Simulation summary

Q: What does the bands' velocities (r2SCAN, with PBEsol's spin-orbit correction) give for Zr6NiSb2 in P-62m?
A: The unscreened free-carrier plasma energy (r2SCAN meta-GGA, any SOC correction included) is 3.08 eV.

Task: estimate the the bands' velocities (r2SCAN, with PBEsol's spin-orbit correction) result for Ir$_{2}$KSb$_{2}$ in No. 139.
Answer: unscreened free-carrier plasma energy (r2SCAN meta-GGA, any SOC correction included) 3.11 eV

Task: estimate the the bands' velocities (r2SCAN, with PBEsol's spin-orbit correction) result for Pt$_{2}$LaB$_{2}$C in No. 139.
Answer: unscreened free-carrier plasma energy (r2SCAN meta-GGA, any SOC correction included) 4.33 eV

Q: What does the bands' velocities (r2SCAN, with PBEsol's spin-orbit correction) give for Sc$_{3}$CBi in No. 221?
A: The unscreened free-carrier plasma energy (r2SCAN meta-GGA, any SOC correction included) is 3.99 eV.